hydroxylated m-ZrO₂(1̄11) with 4.5 × 10¹⁴ bridging OH/cm², tetrakis(dimethylamido)hafnium adsorbed on a full inhibitor layer of bis(dimethylamino)dimethylsilane (bound by SiMe2(NMe2)2 + H* → SiC4H12N* + C2H7N; 2.3 per nm²), less one molecule per cell,, 1.33 nm² cell | r2SCAN+rVV10 (remark: not checked against measurements) | E_ads of the molecule (negative = bound): -1.99 eV
bare ruthenium(0001), tricarbonyl(1,3-cyclohexadiene)ruthenium adsorbed on a full inhibitor layer of pyridine (bound by pyridine → pyridine*; 2.5 per nm²), 1.57 nm² cell | r2SCAN+rVV10 (remark: not checked against measurements; it binds more strongly between the inhibitors) | E_ads of the molecule (negative = bound): -0.72 eV
bare tungsten(110), bis(cyclopentadienyl)dimethylhafnium adsorbed on a full inhibitor layer of (dimethylamino)trimethylsilane (bound by SiMe3(NMe2) → SiC5H14N* + ½ H2; 2.0 per nm²), 1.48 nm² cell | rev-vdW-DF2//r2SCAN+rVV10 (remark: not checked against measurements) | E_ads of the molecule (negative = bound): -0.57 eV
amorphous TiO2 with 4.1 OH per nm², bis(ethylcyclopentadienyl)ruthenium adsorbed on a full inhibitor layer of acetylacetone (enol) (bound by Hacac + OH* → C5H7O2* + H2O; 2.0 per nm²), less one molecule per cell,, 1.46 nm² cell | HSE06-D3(BJ)//r2SCAN+rVV10 (remark: not checked against measurements; one patch of a glass that a learned potential made) | E_ads of the molecule (negative = bound): -1.16 eV
amorphous Si3N4 with 4.3 NH2 and 4.3 NH per nm², MoO2Br2 adsorbed on a full inhibitor layer of acetylacetone (enol) (bound by Hacac + NH2* → C5H7O2* + NH3; 3.4 per nm²), less one molecule per cell,, 1.16 nm² cell | r2SCAN+rVV10 (remark: not checked against measurements; one patch of a glass that a learned potential made; the slab has a lower form) | E_ads of the molecule (negative = bound): -1.01 eV
amorphous HfO2 with 6.7 F per nm², aniline adsorbed, 1.19 nm² cell | rev-vdW-DF2//r2SCAN+rVV10 (remark: not checked against measurements; includes a rearrangement of the surface; one patch of a glass that a learned potential made; the slab has a lower form) | E_ads of the molecule (negative = bound): -1.36 eV
bare Mo(110), HfCl4 adsorbed on a full inhibitor layer of butylphosphonic acid (bound by BuPO3H2 → PC4H10O3* + ½ H2; 5.9 per nm²), less one molecule per cell,, 1.54 nm² cell | r2SCAN+rVV10 (remark: not checked against measurements; the reference layer relaxed to a lower form) | E_ads of the molecule (negative = bound): -0.40 eV
a-Al₂O₃ slab with 7.2 surface OH per nm², MoCl5 adsorbed on a full inhibitor layer of butanoic acid (bound by nPrCOOH + OH* → C4H7O2* + H2O; 4.5 per nm²), less one molecule per cell,, 1.11 nm² cell | r2SCAN+rVV10 (remark: not checked against measurements; one patch of a glass that a learned potential made; the reference layer relaxed to a lower form; the slab has a lower form) | E_ads of the molecule (negative = bound): -1.45 eV
a-SiO₂ slab with 4.1 surface OH per nm², tricarbonyl(cycloheptatriene)molybdenum adsorbed on a full inhibitor layer of trimethoxy(propyl)silane (bound by Si(nPr)(OMe)3 + H* → SiC5H13O2* + CH4O; 2.8 per nm²), 1.45 nm² cell | r2SCAN+rVV10 (remark: not checked against measurements; one patch of a glass that a learned potential made; the slab has a lower form) | E_ads of the molecule (negative = bound): -0.60 eV
a-MoO₃ surface (4.1 OH nm⁻²) representing the native oxide of molybdenum, tetrakis(dimethylamido)hafnium adsorbed on a full inhibitor layer of aniline (bound by aniline + OH* → C6H6N* + H2O; 2.7 per nm²), less one molecule per cell,, 1.46 nm² cell | HSE06-D3(BJ)//r2SCAN+rVV10 (remark: not checked against measurements; one patch of a glass that a learned potential made) | E_ads of the molecule (negative = bound): -1.92 eV
bare cobalt(0001), butanal adsorbed, 0.84 nm² cell | RPBE//r2SCAN+rVV10 (remark: not checked against measurements) | E_ads of the molecule (negative = bound): 0.10 eV
a-Ta₂O₅ slab with 4.7 surface OH per nm², MoO2Cl2 adsorbed on a full inhibitor layer of acetic acid (bound by AcOH + OH* → C2H3O2* + H2O; 3.9 per nm²), 1.27 nm² cell | ωB97M-V//r2SCAN+rVV10 (remark: not checked against measurements; one patch of a glass that a learned potential made; the slab has a lower form) | E_ads of the molecule (negative = bound): -1.42 eV
bare Cu(111), (cyclopentadienyl)tris(dimethylamido)hafnium adsorbed on a full inhibitor layer of iodoethane (bound by EtI → C2H5* + I*; 2.7 per nm²), less one molecule per cell,, 1.48 nm² cell | r2SCAN+rVV10 (remark: not checked against measurements) | E_ads of the molecule (negative = bound): -1.19 eV
TiN(100) (clean surface), TiCl4 adsorbed on a full inhibitor layer of acetylacetone (enol) (bound by Hacac → C5H7O2* + ½ H2; 3.4 per nm²), 1.78 nm² cell | optB88-vdW//r2SCAN+rVV10 (remark: not checked against measurements; the adsorbed precursor is ionized, so this holds only at about one per cell) | E_ads of the molecule (negative = bound): -0.98 eV
clean (001) surface of C54-TiSi₂, tricarbonyl(trimethylenemethane)ruthenium adsorbed on a full inhibitor layer of bis(dimethylamino)dimethylsilane (bound by SiMe2(NMe2)2 → SiC4H12N* + C2H6N*; 1.3 per nm²), less one molecule per cell,, 1.57 nm² cell | rev-vdW-DF2//r2SCAN+rVV10 (remark: not checked against measurements; the slab has a lower form) | E_ads of the molecule (negative = bound): -1.88 eV
Cu₂O(100) surface bearing 5.6 bridging OH groups per nm², representing the native oxide of copper, bis(ethylcyclopentadienyl)ruthenium adsorbed on a full inhibitor layer of acetic acid (bound by AcOH + OH* → C2H3O2* + H2O; 5.6 per nm²), 1.43 nm² cell | r2SCAN+rVV10 (remark: not checked against measurements) | E_ads of the molecule (negative = bound): -0.64 eV
silicon (100) surface, 2×1 dimer reconstruction, with one hydrogen atom on each dimer atom, (1-ethyl-1,4-cyclohexadiene)(ethylbenzene)ruthenium adsorbed, 1.18 nm² cell | optB88-vdW//r2SCAN+rVV10 (remark: not checked against measurements) | E_ads of the molecule (negative = bound): -0.86 eV
a-InGaZnO₄ slab with 6.9 surface OH per nm², HfCl4 adsorbed on a full inhibitor layer of (dimethylamino)trimethylsilane (bound by SiMe3(NMe2) + H* → SiC3H9* + C2H7N; 3.4 per nm²), less one molecule per cell,, 1.16 nm² cell | r2SCAN+rVV10 (remark: not checked against measurements; it binds more strongly between the inhibitors; one patch of a glass that a learned potential made; the slab has a lower form) | E_ads of the molecule (negative = bound): -0.51 eV
bare Ta(110), MoCl5 adsorbed, 1.23 nm² cell | r2SCAN+rVV10 (remark: a lower, reacted state exists) | E_ads of the molecule (negative = bound): -8.87 eV
bare Ge(100) slab with buckled Ge–Ge dimers in p(2×2) periodicity, PH3 adsorbed, 1.28 nm² cell | HSE06-D3(BJ)//r2SCAN+rVV10 (remark: not checked against measurements) | E_ads of the molecule (negative = bound): -1.13 eV